Simulation summary

formula	system	theory	remark	core-level F 1s binding-energy shift (relative to F bonded to Ta in gaseous TaF5, a mean over 5 such atoms) [eV]
pristine (1̄11) facet of m-HfO₂	F atom (in F4Ta; bonded to Ta; one of 2 alike) of reacted TaF5 (split into F4Ta (on Hf and O) and F (on Hf)), at a coverage of 0.76/nm²	PBEsol ΔSCF on r2SCAN+rVV10 geometries	not checked against measurements; other products may be lower	-3.08